r2SCAN predicts that YNiGe2 [Cmcm] has a ħω_p of 4.6 eV, an RMS Fermi speed of 0.58 ×10⁶ m/s, an ω_log of 14 meV, a root-mean-square phonon energy ħω_2 weighted by electron–phonon coupling of 17 meV, an electron-phonon coupling constant λ times mean square phonon energy of 150 meV² and a phonon energy at 50% of the integrated e-ph coupling strength λ of 14 meV.
r2SCAN predicts that Al₅BaPt₂ [Immm, orthorhombic] has a ħω_p of 4.7 eV, an RMS Fermi speed of 0.78 ×10⁶ m/s, a spin-summed density of states at the Fermi energy of 0.28 per eV per atom, a λ_e-ph of 0.63, a λ_tr of 0.59 and an energy below which phonons contribute 50% of the transport coupling constant λ_tr of 9.1 meV.
PBEsol + spin-orbit coupling predicts that AlAsHf₄ [I422, tetragonal] has an a-axis plasma energy of 2.5 eV and a plasma energy along the c axis of 3.3 eV.
PBEsol + spin-orbit coupling predicts that α-Ta5Si3 [I4/mcm] has a ħω_p of 2.0 eV, an RMS Fermi speed of 0.25 ×10⁶ m/s, a spin-summed density of states at the Fermi energy of 0.38 per eV per atom, a λ_e-ph of 0.34, a λ_tr of 0.34 and an energy below which phonons contribute 50% of the transport coupling constant λ_tr of 16 meV.
r2SCAN gives PdSnTm [P6̄2m, hexagonal] a ħω_p of 3.3 eV, an RMS Fermi speed of 0.47 ×10⁶ m/s, an ω_log of 9.6 meV, a root-mean-square phonon energy ħω_2 weighted by electron–phonon coupling of 12 meV, an electron-phonon coupling constant λ times mean square phonon energy of 49 meV² and a phonon energy at 50% of the integrated e-ph coupling strength λ of 10 meV.
PBEsol + spin-orbit coupling gives MgPdSn [F4̄3m, cubic] a ħω_p of 7.4 eV, an RMS Fermi speed of 1.00 ×10⁶ m/s, a spin-summed density of states at the Fermi energy of 0.43 per eV per atom, a λ_e-ph of 0.32, a λ_tr of 0.31 and an energy below which phonons contribute 50% of the transport coupling constant λ_tr of 14 meV.
PBEsol gives L21 GaIr₂Mn a ħω_p for each spin channel of 2.7 eV, a density of states at the Fermi level per spin of 0.27 per eV per atom, an electron-phonon coupling strength for carriers of either spin of 0.38 and a transport e-ph coupling strength for each spin direction of 0.36.
PBEsol + spin-orbit coupling predicts that CSbZr₂ [P6₃/mmc, hexagonal] has a ħω_p of 5.0 eV, an RMS Fermi speed of 0.57 ×10⁶ m/s, a spin-summed density of states at the Fermi energy of 0.51 per eV per atom, a λ_e-ph of 0.50, a λ_tr of 0.52 and an energy below which phonons contribute 50% of the transport coupling constant λ_tr of 17 meV.
r2SCAN predicts that L12 Rh₃V has a ħω_p of 5.7 eV, an RMS Fermi speed of 0.57 ×10⁶ m/s, an ω_log of 21 meV, a root-mean-square phonon energy ħω_2 weighted by electron–phonon coupling of 22 meV, an electron-phonon coupling constant λ times mean square phonon energy of 150 meV² and a phonon energy at 50% of the integrated e-ph coupling strength λ of 22 meV.
r2SCAN gives Ge₂LuNi [Cmcm, orthorhombic] an a-axis plasma energy of 5.3 eV, a plasma frequency along the b axis of 3.7 eV and a plasma energy along the c axis of 5.2 eV.
PBEsol + spin-orbit coupling gives Sb₃SiZr₅ [P6₃/mcm, hexagonal] a ħω_p of 2.4 eV, an RMS Fermi speed of 0.32 ×10⁶ m/s, an ω_log of 18 meV, a root-mean-square phonon energy ħω_2 weighted by electron–phonon coupling of 21 meV, an electron-phonon coupling constant λ times mean square phonon energy of 120 meV² and a phonon energy at 50% of the integrated e-ph coupling strength λ of 18 meV.
r2SCAN predicts that NbPd₄ [I4/m, tetragonal] has an a-axis plasma energy of 3.8 eV and a plasma energy along the c axis of 3.8 eV.
r2SCAN gives NbNiP2 [Pnma] a ħω_p of 2.7 eV, an RMS Fermi speed of 0.37 ×10⁶ m/s, an ω_log of 25 meV, a root-mean-square phonon energy ħω_2 weighted by electron–phonon coupling of 30 meV, an electron-phonon coupling constant λ times mean square phonon energy of 260 meV² and a phonon energy at 50% of the integrated e-ph coupling strength λ of 24 meV.
r2SCAN gives C14 Laves phase Re₂Sc a ħω_p of 4.3 eV, an RMS Fermi speed of 0.43 ×10⁶ m/s, an ω_log of 17 meV, a root-mean-square phonon energy ħω_2 weighted by electron–phonon coupling of 18 meV, an electron-phonon coupling constant λ times mean square phonon energy of 210 meV² and a phonon energy at 50% of the integrated e-ph coupling strength λ of 17 meV.
PBEsol + spin-orbit coupling gives Te₃Y₄Zn [Cmmm, orthorhombic] an a-axis plasma energy of 2.8 eV, a plasma frequency along the b axis of 2.4 eV and a plasma energy along the c axis of 2.2 eV.
r2SCAN gives Rh₃Zr₅ [P6₃/mcm, hexagonal] an a-axis plasma energy of 2.1 eV and a plasma energy along the c axis of 3.9 eV.
PBEsol gives B₄Mg₂Ru₅ [Pbam, orthorhombic] an a-axis plasma energy of 2.4 eV, a plasma frequency along the b axis of 3.0 eV and a plasma energy along the c axis of 3.9 eV.
r2SCAN predicts that CaNiAl9 [P63/mmc] has a ħω_p of 4.7 eV, an RMS Fermi speed of 0.73 ×10⁶ m/s, a spin-summed density of states at the Fermi energy of 0.28 per eV per atom, a λ_e-ph of 0.34, a λ_tr of 0.34 and an energy below which phonons contribute 50% of the transport coupling constant λ_tr of 21 meV.
PBEsol + spin-orbit coupling predicts that AsPtY [P6₃/mmc, hexagonal] has a ħω_p of 3.0 eV, an RMS Fermi speed of 0.54 ×10⁶ m/s, an ω_log of 7.9 meV, a root-mean-square phonon energy ħω_2 weighted by electron–phonon coupling of 12 meV, an electron-phonon coupling constant λ times mean square phonon energy of 54 meV² and a phonon energy at 50% of the integrated e-ph coupling strength λ of 8.2 meV.
PBEsol predicts that Rh₃Si₄ [Pnma, orthorhombic] has a ħω_p of 3.2 eV, an RMS Fermi speed of 0.66 ×10⁶ m/s, an ω_log of 19 meV, a root-mean-square phonon energy ħω_2 weighted by electron–phonon coupling of 26 meV, an electron-phonon coupling constant λ times mean square phonon energy of 160 meV² and a phonon energy at 50% of the integrated e-ph coupling strength λ of 16 meV.
r2SCAN predicts that Sb₂Sc₃Te [P6₃/mmc, hexagonal] has an a-axis plasma energy of 3.3 eV and a plasma energy along the c axis of 1.1 eV.
r2SCAN gives ScSi₃ [Cmcm, orthorhombic] a ħω_p of 5.4 eV, an RMS Fermi speed of 0.78 ×10⁶ m/s, a spin-summed density of states at the Fermi energy of 0.30 per eV per atom, a λ_e-ph of 0.47, a λ_tr of 0.54 and an energy below which phonons contribute 50% of the transport coupling constant λ_tr of 25 meV.
r2SCAN predicts that Ir2ZrIn [I4/mmm] has a ħω_p of 5.2 eV, an RMS Fermi speed of 0.87 ×10⁶ m/s, an ω_log of 13 meV, a root-mean-square phonon energy ħω_2 weighted by electron–phonon coupling of 16 meV, an electron-phonon coupling constant λ times mean square phonon energy of 47 meV² and a phonon energy at 50% of the integrated e-ph coupling strength λ of 13 meV.
PBEsol + spin-orbit coupling gives VWMo2 [Fm-3m] a ħω_p of 7.4 eV, an RMS Fermi speed of 0.80 ×10⁶ m/s, a spin-summed density of states at the Fermi energy of 0.49 per eV per atom, a λ_e-ph of 0.24, a λ_tr of 0.23 and an energy below which phonons contribute 50% of the transport coupling constant λ_tr of 28 meV.
PBEsol + spin-orbit coupling gives Au₂In₃Mg₃Rh [P6̄2m, hexagonal] a ħω_p of 4.9 eV, an RMS Fermi speed of 0.71 ×10⁶ m/s, a spin-summed density of states at the Fermi energy of 0.35 per eV per atom, a λ_e-ph of 0.38, a λ_tr of 0.38 and an energy below which phonons contribute 50% of the transport coupling constant λ_tr of 7.8 meV.
r2SCAN predicts that Hf₂Se [P6₃/mmc, hexagonal] has an a-axis plasma energy of 2.5 eV and a plasma energy along the c axis of 1.5 eV.
r2SCAN predicts that Ho₂PbPd₂ [P4/mbm, tetragonal] has an a-axis plasma energy of 3.8 eV and a plasma energy along the c axis of 5.6 eV.
r2SCAN predicts that Ag₂Sr [Imma, orthorhombic] has a ħω_p of 4.6 eV, an RMS Fermi speed of 0.77 ×10⁶ m/s, a spin-summed density of states at the Fermi energy of 0.34 per eV per atom, a λ_e-ph of 0.19, a λ_tr of 0.18 and an energy below which phonons contribute 50% of the transport coupling constant λ_tr of 8.6 meV.
r2SCAN predicts that SSc₄Se₃ [Cmmm, orthorhombic] has a ħω_p of 3.6 eV, an RMS Fermi speed of 0.44 ×10⁶ m/s, an ω_log of 15 meV, a root-mean-square phonon energy ħω_2 weighted by electron–phonon coupling of 18 meV, an electron-phonon coupling constant λ times mean square phonon energy of 190 meV² and a phonon energy at 50% of the integrated e-ph coupling strength λ of 16 meV.
r2SCAN predicts that Ni2PdSb6 [P-31m] has a ħω_p of 3.7 eV, an RMS Fermi speed of 0.56 ×10⁶ m/s, an ω_log of 12 meV, a root-mean-square phonon energy ħω_2 weighted by electron–phonon coupling of 15 meV, an electron-phonon coupling constant λ times mean square phonon energy of 56 meV² and a phonon energy at 50% of the integrated e-ph coupling strength λ of 13 meV.
r2SCAN gives ScRhSi [Pnma] a ħω_p of 2.7 eV, an RMS Fermi speed of 0.36 ×10⁶ m/s, an ω_log of 21 meV, a root-mean-square phonon energy ħω_2 weighted by electron–phonon coupling of 26 meV, an electron-phonon coupling constant λ times mean square phonon energy of 190 meV² and a phonon energy at 50% of the integrated e-ph coupling strength λ of 21 meV.
r2SCAN predicts that B11 AuTi has a ħω_p of 4.1 eV, an RMS Fermi speed of 0.46 ×10⁶ m/s, a spin-summed density of states at the Fermi energy of 0.50 per eV per atom, a λ_e-ph of 0.24, a λ_tr of 0.24 and an energy below which phonons contribute 50% of the transport coupling constant λ_tr of 15 meV.